Simulation summary

When one sulfur atom on suspended defect-free monolayer 1H-WSe2 is calculated with r²SCAN+rVV10 (remark: bonds of the sheet break open; the guest pulls one of the sheet's atoms from its place; a trap on the path costs more to leave; the atom probably desorbs more easily than it passes), the zero-point energy correction to the permeation barrier from the adsorption site is 0.03 eV. When one N atom on free-standing monolayer h-BN with a four-atom hole (one N and its three neighbours) whose 6 rim atoms are replaced by O is calculated with r²SCAN+rVV10 (remark: the atom probably desorbs more easily than it passes; changing places with one of the sheet's atoms may be far easier), the zero-point energy correction to the permeation barrier from the adsorption site is 0.02 eV.